According to AM05, CoPd3Zr2Si4 [C222] (remark: doubtful: it includes the strain energy of another functional's geometry) has an energy of mixing from Co2ZrSi2 and Pd2ZrSi2 in the I4/mmm structure of 28.63 meV/atom.